Formula  Space group  System  Theory  Remark  Result
NaLa2RuO6  P21/c  -  PBEsol+DMFT  not the ground state  maximum dynamically screened moment of a d shell in the paramagnetic state 2.363 Bohr magnetons; maximum instantaneous local moment of a d shell 2.679 Bohr magnetons
V2Fe3Pt3  C222  -  PBEsol+DMFT  -  maximum dynamically screened moment of a d shell in the paramagnetic state 1.709 Bohr magnetons; maximum instantaneous local moment of a d shell 2.325 Bohr magnetons; quasiparticle mass enhancement 1/Z 3.112
Fe11AgGe4  P-43m  -  PBEsol+DMFT  -  maximum dynamically screened moment of a d shell in the paramagnetic state 2.441 Bohr magnetons; maximum instantaneous local moment of a d shell 2.669 Bohr magnetons
ZrPd2In  Fm-3m  (110) surface, 4.6 Å film  PBEsol+DMFT  -  maximum dynamically screened moment of a d shell in the paramagnetic state 0.000 Bohr magnetons; maximum instantaneous local moment of a d shell 0.766 Bohr magnetons; quasiparticle mass enhancement 1/Z 1.010
Y4Ru2Ag  -  film, in (0001) orientation,, ≈8-Å-thick layer, indices in the ordered crystal's lattice basis  PBEsol+DMFT  -  maximum dynamically screened moment of a d shell in the paramagnetic state 0.056 Bohr magnetons; maximum instantaneous local moment of a d shell 1.454 Bohr magnetons; quasiparticle mass enhancement 1/Z 1.038
2H delafossite CuAlO2  -  -  PBEsol+DMFT  -  maximum dynamically screened moment of a d shell in the paramagnetic state 0.000 Bohr magnetons; maximum instantaneous local moment of a d shell 0.365 Bohr magnetons
CoAg2Al2  R3m  -  PBEsol+DMFT  -  maximum dynamically screened moment of a d shell in the paramagnetic state 0.625 Bohr magnetons; maximum instantaneous local moment of a d shell 1.531 Bohr magnetons
TiCo4Cu  F-43m  -  PBEsol+DMFT  -  maximum dynamically screened moment of a d shell in the paramagnetic state 0.525 Bohr magnetons; maximum instantaneous local moment of a d shell 1.625 Bohr magnetons